First-principles data

At the r2SCAN meta-GGA level, Na4Pa3NbN8 (R-3m) shows a number of electrons in occupied 2p states per N atom of 4.0 and a normalized first moment of the occupied N 2p projected density of states about the VBM of -2.18 eV. At the r2SCAN+U level, Cs<sub>3</sub>Mo<sub>6</sub>O<sub>38</sub>P<sub>10</sub> (No. 2) shows a number of electrons in occupied 5p states per Cs atom of 6.0, a mean energy of the filled cesium 5p states measured from the Fermi level of -7.83 eV, a number of electrons in occupied 4d states per Mo atom of 3.8, a mean energy of the filled molybdenum 4d states measured from the Fermi level of -4.28 eV, a number of electrons in occupied 3p states per P atom of 1.1 and a mean energy of the filled phosphorus 3p states measured from the Fermi level of -7.24 eV. According to r2SCAN meta-GGA, Y4Mn7Ge6 (Im-3m) has a number of electrons in occupied 4d states per Y atom of 2.4, a mean energy of the filled yttrium 4d states measured from the Fermi level of -2.69 eV, a number of electrons in occupied 3d states per Mn atom of 5.5, a mean energy of the filled manganese 3d states measured from the Fermi level of -3.46 eV, a number of electrons in occupied 4s states per Ge atom of 1.5 and a mean energy of the filled germanium 4s states measured from the Fermi level of -9.05 eV. At the r2SCAN+rVV10 level, BaTiTe3 (P63/mmc) shows a number of electrons in occupied 5p states per Ba atom of 6.0, a mean energy of the filled barium 5p states measured from the Fermi level of -14.09 eV, a number of electrons in occupied 3d states per Ti atom of 2.8, a mean energy of the filled titanium 3d states measured from the Fermi level of -2.37 eV, a number of electrons in occupied 5s states per Te atom of 1.9 and a mean energy of the filled tellurium 5s states measured from the Fermi level of -10.95 eV. According to r2SCAN+rVV10, TiS5 (Cmcm) has a number of electrons in occupied 3d states per Ti atom of 2.8, a mean energy of the filled titanium 3d states measured from the Fermi level of -3.31 eV, a number of electrons in occupied 3p states per S atom of 4.2 and a mean energy of the filled sulfur 3p states measured from the Fermi level of -4.08 eV. At the r2SCAN meta-GGA level, AgCuPd<sub>4</sub> (No. 123) shows a number of electrons in occupied 4d states per Pd atom of 9.4, a mean energy of the filled palladium 4d states measured from the Fermi level of -2.30 eV, a number of electrons in occupied 3d states per Cu atom of 9.8, a mean energy of the filled copper 3d states measured from the Fermi level of -2.03 eV, a number of electrons in occupied 4d states per Ag atom of 9.8 and a mean energy of the filled silver 4d states measured from the Fermi level of -4.25 eV. At the r2SCAN meta-GGA level, CoRhSi (Cmcm) shows a number of electrons in occupied 3d states per Co atom of 7.8, a mean energy of the filled cobalt 3d states measured from the Fermi level of -2.58 eV, a number of electrons in occupied 4d states per Rh atom of 8.4, a mean energy of the filled rhodium 4d states measured from the Fermi level of -3.35 eV, a number of electrons in occupied 3p states per Si atom of 2.9 and a mean energy of the filled silicon 3p states measured from the Fermi level of -4.99 eV. According to r2SCAN+rVV10, C<sub>20</sub>H<sub>20</sub>N<sub>6</sub>O<sub>8</sub>Zn (No. 2) has a number of electrons in occupied 2p states per N atom of 3.6, a normalized first moment of the occupied N 2p projected density of states about the VBM of -3.71 eV, a number of electrons in occupied 1s states per H atom of 0.6 and a normalized first moment of the occupied H 1s projected density of states about the VBM of -6.00 eV. According to r2SCAN meta-GGA, Mg8AgZn2 (Immm) has a number of electrons in occupied 4d states per Ag atom of 9.9, a mean energy of the filled silver 4d states measured from the Fermi level of -5.43 eV, a number of electrons in occupied 3d states per Zn atom of 10 and a mean energy of the filled zinc 3d states measured from the Fermi level of -7.59 eV. According to r2SCAN meta-GGA, BaZn<sub>2</sub>P<sub>2</sub>O<sub>8</sub> (No. 14) has a number of electrons in occupied 2p states per O atom of 5.2 and a normalized first moment of the occupied O 2p projected density of states about the VBM of -2.68 eV. At the r2SCAN+U level, Np2NCl3 (C2/m) shows a number of electrons in occupied 3p states per Cl atom of 5.3 and a normalized first moment of the occupied Cl 3p projected density of states about the VBM of -4.67 eV. According to r2SCAN meta-GGA, CuTi<sub>4</sub>Ge<sub>3</sub> (No. 140) has a number of electrons in occupied 4p states per Ge atom of 3.3 and a mean energy of the filled germanium 4p states measured from the Fermi level of -3.45 eV. At the r2SCAN meta-GGA level, InZn<sub>5</sub>Ba<sub>12</sub> (No. 71) shows a number of electrons in occupied 5p states per In atom of 3.5 and a mean energy of the filled indium 5p states measured from the Fermi level of -0.74 eV. According to r2SCAN meta-GGA, SnAu<sub>6</sub>Ag<sub>5</sub> (No. 71) has a number of electrons in occupied 5p states per Sn atom of 3.0 and a mean energy of the filled tin 5p states measured from the Fermi level of -4.10 eV. According to r2SCAN+rVV10, TiFrTe<sub>2</sub> (No. 15) has a number of electrons in occupied 3d states per Ti atom of 2.8, a normalized first moment of the occupied Ti 3d projected density of states about the VBM of -1.51 eV, a number of electrons in occupied 5s states per Te atom of 1.8, a normalized first moment of the occupied Te 5s projected density of states about the VBM of -10.70 eV, a number of electrons in occupied 5p states per Te atom of 4.7 and a normalized first moment of the occupied Te 5p projected density of states about the VBM of -2.14 eV. At the r2SCAN+rVV10 level, SnLaSb<sub>2</sub> (No. 129) shows a number of electrons in occupied 5s states per Sb atom of 1.6, a mean energy of the filled antimony 5s states measured from the Fermi level of -8.97 eV, a number of electrons in occupied 5p states per Sb atom of 3.3 and a mean energy of the filled antimony 5p states measured from the Fermi level of -2.34 eV. At the r2SCAN meta-GGA level, Ce<sub>2</sub>PoO<sub>2</sub> (No. 139) shows a number of electrons in occupied 2p states per O atom of 4.7 and a normalized first moment of the occupied O 2p projected density of states about the VBM of -5.00 eV. According to r2SCAN meta-GGA, Os<sub>2</sub>MgSr<sub>3</sub>O<sub>9</sub> (No. 164) has a number of electrons in occupied 5d states per Os atom of 5.3, a normalized first moment of the occupied Os 5d projected density of states about the VBM of -4.78 eV, a number of electrons in occupied 2p states per O atom of 5.1 and a normalized first moment of the occupied O 2p projected density of states about the VBM of -3.93 eV. At the r2SCAN meta-GGA level, Ga<sub>2</sub>Yb (No. 191) shows a number of electrons in occupied 4p states per Ga atom of 2.1 and a mean energy of the filled gallium 4p states measured from the Fermi level of -2.95 eV. According to r2SCAN meta-GGA, SnIn<sub>2</sub>PdBa (No. 107) has a number of electrons in occupied 5p states per Ba atom of 6.0, a mean energy of the filled barium 5p states measured from the Fermi level of -13.72 eV, a number of electrons in occupied 4d states per Pd atom of 9.4, a mean energy of the filled palladium 4d states measured from the Fermi level of -3.01 eV, a number of electrons in occupied 5s states per In atom of 1.3 and a mean energy of the filled indium 5s states measured from the Fermi level of -5.28 eV. At the r2SCAN meta-GGA level, NpCeS<sub>4</sub> (No. 123) shows a number of electrons in occupied 5d states per Ce atom of 2.0, a number of electrons in occupied 4f states per Ce atom of 1.1, a normalized first moment of the occupied Ce 4f projected density of states about the VBM of -0.84 eV, a number of electrons in occupied 6d states per Np atom of 2.2, a number of electrons in occupied 5f states per Np atom of 4.0 and a normalized first moment of the occupied Np 5f projected density of states about the VBM of -0.54 eV. According to r2SCAN+rVV10, monoclinic Pu2LiRb3S6 (No. 12) has a number of electrons in occupied 4p states per Rb atom of 6.0, a normalized first moment of the occupied Rb 4p projected density of states about the VBM of -10.64 eV, a number of electrons in occupied 6d states per Pu atom of 2.4, a number of electrons in occupied 5f states per Pu atom of 5.0, a normalized first moment of the occupied Pu 5f projected density of states about the VBM of -1.31 eV and a number of electrons in occupied 3p states per S atom of 4.7. According to r2SCAN meta-GGA, SnAlLa (No. 109) has a number of electrons in occupied 5s states per Sn atom of 1.2, a mean energy of the filled tin 5s states measured from the Fermi level of -8.58 eV, a number of electrons in occupied 5p states per Sn atom of 2.9 and a mean energy of the filled tin 5p states measured from the Fermi level of -3.13 eV. According to r2SCAN meta-GGA, BaSb<sub>2</sub>B<sub>4</sub>O<sub>12</sub> (No. 15) has a number of electrons in occupied 2p states per B atom of 1.1, a normalized first moment of the occupied B 2p projected density of states about the VBM of -4.55 eV, a number of electrons in occupied 2p states per O atom of 5.0 and a normalized first moment of the occupied O 2p projected density of states about the VBM of -2.63 eV. At the r2SCAN meta-GGA level, Nb4V3Rh (P4/mmm) shows a number of electrons in occupied 4d states per Nb atom of 4.3, a mean energy of the filled niobium 4d states measured from the Fermi level of -2.04 eV, a number of electrons in occupied 3d states per V atom of 3.9, a mean energy of the filled vanadium 3d states measured from the Fermi level of -1.28 eV, a number of electrons in occupied 4d states per Rh atom of 8.1 and a mean energy of the filled rhodium 4d states measured from the Fermi level of -3.52 eV. At the r2SCAN+U level, Ti<sub>2</sub>NiCaO<sub>6</sub> (No. 15) shows a number of electrons in occupied 3d states per Ni atom of 8.2, a normalized first moment of the occupied Ni 3d projected density of states about the VBM of -2.59 eV, a number of electrons in occupied 3d states per Ti atom of 2.0, a normalized first moment of the occupied Ti 3d projected density of states about the VBM of -3.50 eV, a number of electrons in occupied 2p states per O atom of 5.0 and a normalized first moment of the occupied O 2p projected density of states about the VBM of -2.81 eV. At the r2SCAN+rVV10 level, BiZnBa<sub>2</sub>As (No. 11) shows a number of electrons in occupied 6p states per Bi atom of 4.7, a normalized first moment of the occupied Bi 6p projected density of states about the VBM of -1.74 eV, a number of electrons in occupied 4s states per As atom of 1.8, a normalized first moment of the occupied As 4s projected density of states about the VBM of -9.86 eV, a number of electrons in occupied 4p states per As atom of 4.9 and a normalized first moment of the occupied As 4p projected density of states about the VBM of -1.60 eV. At the r2SCAN+U level, Ti4V(PO4)6 (R-3) shows a number of electrons in occupied 2p states per O atom of 5.0 and a normalized first moment of the occupied O 2p projected density of states about the VBM of -4.86 eV. At the r2SCAN meta-GGA level, BaIr3Sn2 (P6/mmm) shows a number of electrons in occupied 5p states per Sn atom of 2.8 and a mean energy of the filled tin 5p states measured from the Fermi level of -3.93 eV. At the r2SCAN meta-GGA level, Sn<sub>2</sub>GaMg<sub>4</sub> (No. 1) shows a number of electrons in occupied 4s states per Ga atom of 1.6, a mean energy of the filled gallium 4s states measured from the Fermi level of -6.20 eV, a number of electrons in occupied 4p states per Ga atom of 3.3, a mean energy of the filled gallium 4p states measured from the Fermi level of -2.39 eV, a number of electrons in occupied 5s states per Sn atom of 1.7 and a mean energy of the filled tin 5s states measured from the Fermi level of -7.27 eV. At the r2SCAN meta-GGA level, BiAuO3 (Pbcm) shows a number of electrons in occupied 2p states per O atom of 5.0 and a normalized first moment of the occupied O 2p projected density of states about the VBM of -3.78 eV. According to r2SCAN+U+rVV10, Sn2VF8 (C2/m) has a number of electrons in occupied 2p states per F atom of 5.6 and a normalized first moment of the occupied F 2p projected density of states about the VBM of -4.33 eV.